FeZr4Se8 [C2/m] | r2SCAN | electronic DOS at the Fermi energy: 0.32 per eV per atom
CoS2 [C2/m] | r2SCAN | electronic DOS at the Fermi energy: 0.20 per eV per atom
La2CuGa4Al3 [P-4m2] | r2SCAN | electronic DOS at the Fermi energy: 0.23 per eV per atom
Ca2GaSn [P2_1/m] | r2SCAN | electronic DOS at the Fermi energy: 0.36 per eV per atom